Computed values

| Compound | Space group | Theory | Result | lab value |
|---|---|---|---|---|
| V2Mo2O11 | P1 | r²SCAN+U | ε∞ 4.95; lowest optical phonon frequency 59 cm^-1; ω_max(Γ) with LO–TO splitting 1043 cm^-1; maximum principal refractive index n_max 2.38; largest principal component of the Born dynamical charge on molybdenum 9.99 e | - |
| Al2Ti3Si2O13 | P312 | r2SCAN | ε∞ 4.02; lowest zone-center optical phonon frequency 120 cm^-1; ω_max(Γ) with LO–TO splitting 1290 cm^-1 | - |
| MgAl2SiP4 | Pmc21 | r2SCAN | ε∞ 7.57; lowest zone-center optical phonon frequency 82 cm^-1; ω_max(Γ) with LO–TO splitting 515 cm^-1; mean polar phonon frequency 412 cm^-1 | - |
| monoclinic WO3 | P21/c | r2SCAN | ε∞ 5.32; lowest zone-center optical phonon frequency 36 cm^-1; ω_max(Γ) with LO–TO splitting 1075 cm^-1; mean polar phonon frequency 100 cm^-1 | electronic permittivity 5 (300 K) |